DFT results

compound	space group	case	functional	remark	result
octafluorocyclobutane adsorbed on bare hexagonal La2O3(0001)	-	coverage 0.83 per nm², intact	r²SCAN+rVV10	-	net Bader charge on the adsorbate -0.06 e; vacuum level shift on adsorption -0.15 eV
amorphous In-Ga-Zn oxide (In:Ga:Zn = 1:2:1)	-	O atom (bonded to 2 Ga and 1 Zn; 2.53 Å from the defect) at an O vacancy holding one H (charge -1; as H on metal; the missing O was bonded to 2 Ga and 1 Zn; nearest metals Ga at 1.4 Å, Ga at 2.1 Å, Zn at 2.6 Å, Ga at 2.9 Å and Ga at 3.1 Å)	HSE06 on r²SCAN geometries	such values missed their lab check; a learned potential made the glass; it may ionize in a larger cell; metals trap two of the electrons, and in HSE06 such forms are almost never as stable as charge +1	quadrupole coupling C_Q of ¹⁷O 5.24 MHz
β-Si3N4(0001) with 6.0 NH2 and 6.0 NH per nm²	-	reaction N-H* + N-Ga(NH2)2* → (N)2Ga(NH2)* + NH3 (condensation; following N-H* + GaMe3 → N-GaMe2* + CH4 and then N-GaMe2* + NH3 → N-GaMe(NH2)* + CH4 and then N-GaMe(NH2)* + NH3 → N-Ga(NH2)2* + CH4; the grafted Ga is bonded to one N and one NH2 of the surface), 1.50 nm² cell	RPBE//r²SCAN+rVV10	not checked against measurements; a higher saddle may lie on the way; the path ends above the lowest product, and the step's own rise may be far lower; the saddle covers only part of the step	overall barrier (largest rise from any state to a later one, desorption included) 0.68 eV
GaF3(01-12) surface at its five-coordinated site	-	reaction Ga* + 3 F* + HBr(g) → Ga vacancy + GaF2Br(g) + HF(g) at a top Ga atom (originally bonded to 5 F), 2.01 nm² cell	ωB97M-V//r²SCAN+rVV10	r2SCAN+rVV10 missed its lab check on which materials etch	overall reaction energy per atom removed 3.97 eV
interstitial H atom near the interface of a SiO2 layer on Ge(001)	-	0.4 Å into the amorphous SiO2 from interface 2, bonded to 1 O at charge +1, bonded to 1 O at charge -1, Fermi level at the VBM of Ge, against H2 molecules	HISS	one site in one model; not checked against measurements	formation energy (charge +1) -0.19 eV
Si(100)-(2×1) with one Si–OH and one Si–H on every dimer (same-side OH ordering along the row)	-	reaction O-H* + O-SiH(NMe2)2* → (O)2SiH(NMe2)* + HNMe2 (later ligand exchange; following O-H* + SiH(NMe2)3 → O-SiH(NMe2)2* + HNMe2; the grafted Si is bonded to one O of the surface), 1.18 nm² cell	HSE06-D3(BJ)//r²SCAN+rVV10	not checked against measurements; may be largely strain	reaction energy (to the separated products) 0.37 eV; reaction energy (to the adsorbed products, before desorption) 0.03 eV; desorption energy of the gaseous product 0.33 eV
a-GaZnO (Ga:Zn = 1:1)	-	Zn atom (bonded to 4 O at 1.86 to 2.00 Å), defect-free, quenched sample 4	r²SCAN with semicore states	such values missed their lab check; a learned potential made the glass	quadrupole coupling C_Q of ⁶⁷Zn -14.7 MHz
Mo(110), with half a layer of O in threefold hollows (2×1)	-	C atom (in C9H24HfN3; bonded to 2 H, N and C; one of 3 alike) of reacted Hf(NEtMe)4 (split into C9H24HfN3 (on Mo and O) and C3H8N (on Mo)), coverage 0.55 per nm²	r²SCAN ΔSCF on r²SCAN+rVV10 geometries	its lab check passed, but had no case like this; other products may be lower; the hole is probably overscreened in this small cell; a charge-transfer final state, so the main line may lie higher	core-level C 1s binding energy (from the Fermi level, calibrated to one measured line) 285.94 eV
CH2CH2OH adsorbed on Rh(111) precovered with 1.9 (Cp) per nm²	-	1.57 nm² cell	rev-vdW-DF2	-	net Bader charge on the adsorbate -0.17 e; work function change on adsorption -0.16 eV; highest harmonic wavenumber of the adsorbate 3456 cm-1
4H-SiC	P6_3mc	Al–Si complex (Al_Si–Si_C), on the quasi-cubic site of C and the quasi-cubic site of Si, net spin 0 μB at charge +1 and 1 μB at charge 0	HISS + one-dimensional multiphonon theory with HSE06 coupling	such values missed their lab check badly, and real capture can be far faster	direct multiphonon capture cross-section at 300 K (hole capture at charge 0) 1.4e-17 cm²
bare Ir(111)	-	C atom (bonded to H and 2 C, and to Ir of the surface; C-C 1.48 to 1.52 Å, C-surface Ir 2.12 Å; one of 3 alike) of intact adsorbed CpH, coverage 0.98 per nm²	PBEsol ΔSCF on r²SCAN+rVV10 geometries	not checked against measurements	core-level C 1s binding-energy shift (relative to C bonded to H and 2 C in gaseous CpH, a mean over 3 such atoms, after adding the adsorbate-free surface's work function) -0.81 eV
Ga7AlAs8	F-43m	Pt on Al's site, an ordered alloy, with the pure elements as reservoirs	HSE06	a hybrid suits this metal reservoir poorly; not checked against measurements	formation energy with Fermi level in mid gap 2.27 eV; most stable charge with Fermi level in mid gap 0.00 e; formation energy with Fermi level at valence band top (charge +1) 1.97 eV; formation energy with Fermi level at valence band top (charge 0) 2.27 eV; formation energy with Fermi level at valence band top (charge -1) 3.01 eV; formation energy with Fermi level at valence band top (charge -2) 4.31 eV
W(100) surface carrying 7.5 adsorbed fluorine atoms per nm², with no termination before adsorption	-	removal of one surface atom as WF4(g), 0.80 nm² cell	rev-vdW-DF2//r²SCAN+rVV10	not checked against measurements; an upper bound; r2SCAN+rVV10's magnetism here may be an artefact	removal energy (at the easiest site found, with any ligands taken from the surface) 7.48 eV
diamond-cubic Ge	Fd-3m	Sb on Ge's site next to a vacancy of Ge, at the measured lattice, charge -3, atom: Ge with 3 Ge at 2.45 to 2.46 Å and 1 Sb at 2.66 Å, 2.7 Å from the defect	PBEsol ΔSCF on r²SCAN geometries	such values missed their lab check; one k-point can split like atoms by about 0.3 eV; less sure, as charge may have moved towards the hole	core-level Ge 2p binding-energy shift (relative to the perfect crystal) -0.56 eV
single Al adatom at a B-type step on Al(111) with 50% Ge in the edge row, at every other site	-	-	RPBE	the adatom is metastable, as it's lower once it enters or rearranges the surface; the added element's arrangement is assumed	energy at the step's foot relative to the terrace -0.451 eV
hexagonal GaN	-	B–Sc complex (B_Ga–Sc_Ga), charge +1, Cs symmetry	PBEsol at r²SCAN's lattice	-	mean distance from B to 3 N neighbours (for the defect's B) 1.520 Å